Calculated properties

We ran PET-OMat-S (machine-learned potential) on InGaAl₄N₆ [P3m1] and found that its compression modulus is 171 GPa.

When Re₃Fe₃Pd₂ [Amm2] is calculated with MACE-MPA-0 (machine-learned potential), the compression modulus is 199 GPa.

We ran SevenNet-0 (machine-learned potential) on InBP₂ [P4̄m2] and found that its compression modulus is 77 GPa.

We ran PET-OMAD-S (machine-learned potential) on Hf₃Zr₃RuN₇ [I4mm] and found that its compression modulus is 251 GPa.